HSE06 predicts that the neutral Y$_{\mathrm{i}}$ defect in Ca1 Pd6 Y1 (space group P$\bar{6}$m2, No. 187) (24-atom supercell) has a density of states within about 0.4 eV of the Fermi level of 0.241 states/eV per atom.
r2SCAN predicts that the Sb$_{\mathrm{As}}$ defect (8-fold site) in ordered TaAs$_{1.5}$P$_{0.5}$ (space group C2/m, No. 12) (substitution level 1/18) has a density of states within about 0.4 eV of the Fermi level of 0.128 states/eV per atom.
LDA predicts that the Ir$_{\mathrm{Pt}}$ defect in Pt1 Rh1 Si1 (space group F$\bar{4}$3m, No. 216) (substitution level 1/8) has a density of states within about 0.4 eV of the Fermi level of 0.357 states/eV per atom.
HSE03 gives the La$_{\mathrm{Ti}}$ defect in delta′-Ti$_2$N (substitution level 1/20) a density of states within about 0.4 eV of the Fermi level of 0.401 states/eV per atom.
MS-PBEl predicts that the Ga$_{\mathrm{Zn}}$ defect (site 2 of 3) in Ba1 Zn5 (space group Cmcm, No. 63) (substitution level 1/20) has a density of states within about 0.4 eV of the Fermi level of 0.346 states/eV per atom.
PBEsol gives the Ta$_{\mathrm{Nb}}$ defect in A15 Nb$_3$Rh (substitution level 1/24) a density of states within about 0.4 eV of the Fermi level of 0.901 states/eV per atom.
SCAN+rVV10 predicts that the neutral Va$_{\mathrm{S}}$ defect (site 3 of 3) in Nb1 Pt1 S3 Se1 (space group Pm, No. 6) (24-atom supercell) has a density of states within about 0.4 eV of the Fermi level of 0.162 states/eV per atom.
r2SCAN gives the Zn$_{\mathrm{Sn}}$ defect (next to 2 Ag and 5 Au) in Ag1 Au7 In6 Sn2 (space group Pmm2, No. 25) (substitution level 1/4) a density of states within about 0.4 eV of the Fermi level of 0.301 states/eV per atom.
HSE06 gives ordered Ta$_{0.75}$Nb$_{0.25}$W (space group Pmmm, No. 47) a density of states within about 0.4 eV of the Fermi level of 0.652 states/eV per atom.
r2SCAN predicts that Co2 Ga3 V1 (space group P4/mmm, No. 123) has a density of states within about 0.4 eV of the Fermi level of 0.570 states/eV per atom.
PBEsol gives Hf3Ta3W2C8 (space group P2/m) a density of states within about 0.4 eV of the Fermi level of 0.298 states/eV per atom and an energy of mixing from Ta3WC4 and Hf3WC4 in the R-3m structure of -9.884 meV/atom.
HSE06 gives Ti3FeN (space group Cmcm) a density of states within about 0.4 eV of the Fermi level of 0.376 states/eV per atom.
HSEsol gives YRhAuAg (space group Pmmm) (remark: doubtful) a density of states within about 0.4 eV of the Fermi level of 0.148 states/eV per atom.
MS0 gives SrIn5 (space group F-43m) a density of states within about 0.4 eV of the Fermi level of 0.523 states/eV per atom.
LDA (VWN) predicts that AlB2-type ScB$_2$ has a density of states within about 0.4 eV of the Fermi level of 0.296 states/eV per atom.
BEEF-vdW gives Ag2 Co1 Sc6 (space group Amm2, No. 38) a density of states within about 0.4 eV of the Fermi level of 1.480 states/eV per atom.
optB88-vdW gives a neutral Zn-on-Ag antisite (site 2 of 4) in Ag9Zn2Al (space group P4/mmm) (24-atom cell) a density of states within about 0.4 eV of the Fermi level of 0.311 states/eV per atom.
r2SCAN predicts that the neutral Va$_{\mathrm{Ca}}$ defect in Ca1 Cu2 Sr2 (space group P4/mbm, No. 127) (30-atom supercell) has a density of states within about 0.4 eV of the Fermi level of 0.627 states/eV per atom.
PBEsol+D3 gives As4 Te3 (space group C2/m, No. 12) a density of states within about 0.4 eV of the Fermi level of 0.199 states/eV per atom.
r2SCAN predicts that Hg substituting for Al (next to 3 Al and 5 Au) in Sr2Au5Al5 (space group Pmmm) (1 in 10) has a density of states within about 0.4 eV of the Fermi level of 0.363 states/eV per atom.
mBEEF gives Mn substituting for Ru in Ru2Ir3Zn (space group P4/mmm) (25% Mn) a density of states within about 0.4 eV of the Fermi level of 0.758 states/eV per atom, a spin polarisation near the Fermi level of 15.52 %, a net spin moment of the cell of 1.859 μB and a largest spin moment on one atom of 3.070 μB.
vdW-DF-cx gives Pt8TeSe7 (space group R3m) a density of states within about 0.4 eV of the Fermi level of 0.498 states/eV per atom.
HSE06 predicts that Au3 La2 Ni3 Pd1 (space group Cm, No. 8) has a density of states within about 0.4 eV of the Fermi level of 0.342 states/eV per atom.
r2SCAN predicts that the Pb$_{\mathrm{Pt}}$ defect in Nb1 Pt2 (space group Immm, No. 71) (substitution level 1/18) has a density of states within about 0.4 eV of the Fermi level of 0.497 states/eV per atom.